AuAgZn2 (space group Fm-3m) was studied in DFT (PBE), where its lowest optical phonon at the zone centre (negative if imaginary) equals 104.5 cm⁻¹.